First-principles data

When a gain peak (mostly the O-H stretch of hydrogen-bonded OH bonded to Si) in the infrared difference spectrum (after less before, reacting groups only, field normal to the surface, 20 cm-1 line width) of the step Mg-O-H* + Hf(NMe2)4 → Mg-O-Hf(NMe2)3* + HNMe2 (earlier: MgCp2 binds at O-H and loses Cp as CpH, then H2O replaces the grafted group's Cp with OH, releasing CpH) on α-cristobalite SiO2(101) slab bearing 4.9 single silanols (≡Si-OH) per square nanometer of surface (1.6 nm² cell) is calculated with r²SCAN+rVV10 (remark: not checked against measurements; other bonds also changed, which the equation doesn't show; the product may have lower forms), the infrared intensity gained (per cell, as that of one line of the same height) is 990 km/mol. We ran r²SCAN+rVV10 on a gain peak (mostly the umbrella of CH3 bonded to Si) in the infrared difference spectrum (after less before, reacting groups only, field normal to the surface, 20 cm-1 line width) of the step O-H* + SiMe3(NMe2) → O-SiMe3* + HNMe2 on Si(111) slab bearing a single chemisorbed OH on every top-layer atom (1.2 nm² cell) (remark: not checked against measurements; an idealized termination; the product may have lower forms) and found that its infrared intensity gained (per cell, as that of one line of the same height) is 23 km/mol.